A neutral zinc vacancy defect in ZnNi2Se4 (I41/amd, #141) (28-atom cell) was studied in PBEsol+DMFT, where its highest long-lived on-site d-electron moment in the paramagnetic (PM) phase equals 0.246 μ_B and its max. instantaneous d moment equals 1.119 μ_B.
Within HSE12, the (110) face of ordered RbCl0.8I0.2 (C2/m, #12) (13.4 Å film) is found to have an ionization potential of 6.30 eV.
Li substituting for Hf (4-fold site) in Hf3Ge2 (P4/mbm) (1 in 18) was studied in BEEF-vdW, where its mean density of states in a window of roughly ±0.4 eV centred on EF equals 0.591 states/eV per atom.
Within DFT-PBEsol, a (100) film of VWRu (about 8 Å thick, with Os for the outermost Ru) is found to have a work function Φ of 4.16 eV.
Within DFT (r2SCAN), the (100) face of Rb2PtTe2 (Immm, #71) (6.0 Å film) is found to have an average nearest-neighbor distance of 2.965 angstrom, a separation of the film's two opposite outermost atomic planes of 4.438 angstrom and a minimum distance between any two atoms of 2.532 angstrom.
Cr substituting for Mo (site 2 of 2) in Cu3Mo2O9 (P-1) (1 in 4) was studied in DFT (r2SCAN), where its total magnetic moment per cell equals 6 μ_B and its largest local magnetic moment (spin contribution) equals 0.693 μ_B.
Within DFT (LDA), Sr2Zn3 (Cmce) is found to have a mean density of states in a window of roughly ±0.2 eV centred on EF of 0.648 states/eV per atom.
Within MS-PBEl, the (010) surface of LiVTiSe4 (Cm) (8.7 Å film) (remark: doubtful) is found to have an electron affinity χ of 4.96 eV.
An iodine-for-tellurium substitution (site 2 of 3) in Cd2Zn2SeTe3 (P3m1, #156) (1 in 12) was studied in hybrid DFT (HSE06), where its calculated largest eigenvalue gap in the neighborhood of the Fermi level equals 0.925 eV and its calculated energy gap between occupied and unoccupied states equals 0.000 eV.
A neutral oxygen vacancy defect (next to 1 Li and 1 Ta) in LiBa3Ta2O9 (P-3m1, #164) (30-atom cell, from the pure elements) was studied in SevenNet-0 (machine-learned potential), where its E_form equals 0.22 eV.
Within HLE16, MgV4O10 (P-1, #2) is found to have a largest local magnetic moment (spin contribution) of 1.351 μ_B.
CoPtCu4 (P-3m1) was studied in optPBE-vdW, where its mean density of states in a window of roughly ±0.2 eV centred on EF equals 0.566 states/eV per atom, its near-EF spin polarization equals -42.27 % and its largest local magnetic moment (spin contribution) equals 1.565 μ_B.
Within hybrid DFT (HSE06), a gold-for-aluminum substitution in rhombohedral BiAlO3 (1 in 8) (remark: doubtful: it includes the strain energy of another functional's geometry) is found to have an energy of substitution of 10.73 eV.
Pt5Ag3 (C2/m) was studied in r²SCAN+SOC, where its mean density of states in a window of roughly ±0.4 eV centred on EF equals 0.811 states/eV per atom.
Within DFT (r2SCAN), Fr2AgF6 (Fm-3m, #225) (remark: doubtful: the average over energy may be far from the value at the Fermi level itself, and can even change the other way) is found to have a mean density of states in a window of roughly ±0.4 eV centred on EF of 0.613 states/eV per atom.
Within DFT-PBEsol, the (010) face of InHBr (C2/m, #12) (13.1 Å film) is found to have a surface energy of 0.11 J/m².
Within DFT-PBEsol, Ba2CaB2S6 (C2/m, #12) is found to have a CBM effective mass of 0.78 m_0.
Within DFT (r2SCAN), the (101) surface of GdFe2B2 (I4/mmm) (13.4 Å film) is found to have a work function Φ of 4.55 eV.
A niobium-for-iron substitution in L21 FeCo2Ga (1 in 8) was studied in BEEF-vdW (remark: doubtful: it includes the strain energy of another functional's geometry), where its energy of substitution equals -0.09 eV.
Within DFT (r2SCAN), Fe5WSi4 (P4/mmm, #123) is found to have a mean density of states in a window of roughly ±0.2 eV centred on EF of 0.252 states/eV per atom.
Within DFT (LDA), the (10-10) face of D019 WIr3 (4.8 Å film) is found to have a work function Φ of 5.09 eV.
A neutral Rh-on-Ir antisite in Ti4IrRh (P4/mmm) (24-atom cell, from the pure elements) was studied in DFT-PBEsol, where its E_form equals 0.22 eV.
Within MS0, a platinum-for-titanium substitution in titanium monosulphide (P63/mmc, #194) (1 in 18) is found to have a mean density of states in a window of roughly ±0.4 eV centred on EF of 0.621 states/eV per atom.
Within BEEF-vdW, Nb3Al2C (P4132, #213) is found to have a ΔHf of -0.51 eV per atom.